DFT results

gas-phase reaction HfBr4 + H2O → HfBr3(OH) + HBr by PBE0-D3(BJ) -> size of the imaginary frequency along the reaction coordinate at the transition state 396 1/cm, RTS(O-H) for bond breaking 1.436 angstrom, RTS(Hf-Br) for bond breaking 2.997 angstrom, r‡(Br···H), forming 1.541 angstrom, r‡(Hf···O), forming 1.995 angstrom